First-principles data

* LaIr3 (R-3m): r²SCAN unscreened plasma energy of free electrons 2.89 eV, least unscreened plasma energy over polarisations 2.83 eV, plasmonic quality −ε1/ε2 at 633 nm 0.21, sunlight absorbed by an opaque piece 36 %, daylight through a 10 nm film 15 %, width of hyperbolic range 0.00 eV
* monoclinic Ca<sub>2</sub>Ag<sub>3</sub>Ga (Cm, #8): r²SCAN reflectance (450 nm) 65 %, reflectance (550 nm) 69 %, reflectance (633 nm) 67 %, reflectance (650 nm) 67 %
* NbGe2 (Fddd): r²SCAN states at the Fermi level per eV per atom of its element (Nb 4d) 0.71, states at the Fermi level per eV per atom of its element (Ge 4s) 0.024, states at the Fermi level per eV per atom of its element (Ge 4p) 0.11
* La2IrPt3Ga4 (P-4m2): r²SCAN mean Bader basin volume (La) 20.9 Å³, mean Bader basin volume (Ir) 22.4 Å³, mean Bader basin volume (Pt) 24.3 Å³, mean Bader basin volume (Ga) 13.9 Å³
* tetragonal AgBr₄FeTl (I4̄): r²SCAN+U+rVV10 shifted to the HSE06 gap refractive index at 589 nm (across c) 2.03, refractive index at 589 nm (along c) 1.88
* tetragonal VFe<sub>2</sub>Pt (P4/mmm, #123): r²SCAN mean Bader basin volume (V) 9.9 Å³, mean Bader basin volume (Fe) 11.6 Å³, mean Bader basin volume (Pt) 19.4 Å³
* triclinic Sr<sub>2</sub>BiV<sub>3</sub>O<sub>11</sub> (P-1, #2): r²SCAN hole mass (at 8° from b) 2.7 m_e, hole mass (at 17° from a) 18 m_e
* rhombohedral Fr<sub>2</sub>TlMo<sub>3</sub>F<sub>12</sub> (R-3m, #166): r²SCAN+U magnetisation 0.10 T
* PtAs (P-3m1): r²SCAN bulk modulus 132 GPa
* orthorhombic Ag<sub>3</sub>B<sub>5</sub>O<sub>9</sub> (P2<sub>1</sub>2<sub>1</sub>2<sub>1</sub>, #19): r²SCAN shifted to the HSE06 gap refractive index at 589 nm (along a) 1.87, refractive index at 589 nm (along b) 1.87, refractive index at 589 nm (along c) 1.91
* Zr2WZn (P4/mmm): r²SCAN colour CIELAB (L*) 74, colour CIELAB (a*) 2, colour CIELAB (b*) -3, colour CIELAB (C*) 4
* ZrSi2-type titanium digermanide: r²SCAN mean Bader basin volume (Ti) 10.7 Å³, mean Bader basin volume (Ge) 18.8 Å³
* tetragonal Sr<sub>2</sub>Ga<sub>7</sub>Al (P-4m2, #115): r²SCAN interband ε2 (0.5 eV) 41, interband ε2 (0.75 eV) 23, interband ε2 (1 eV) 18, interband ε2 (1.25 eV) 17, interband ε2 (1.5 eV) 21, interband ε2 (2 eV) 30
* tetragonal LaMnSb<sub>2</sub> (P4/nmm, #129): r²SCAN+rVV10 mean Bader basin volume (La) 23.2 Å³, mean Bader basin volume (Mn) 16.4 Å³, mean Bader basin volume (Sb) 32.9 Å³
* orthorhombic Ti<sub>2</sub>NiN (Cmcm, #63): r²SCAN nearest neighbours (Ti–N) 2.05 Å, nearest neighbours (Ni–Ni) 2.44 Å
* orthorhombic DyPt₂Si (Pnma): r²SCAN resistivity times mean free path along worst axis 36.2 ×10⁻¹⁶ Ω m²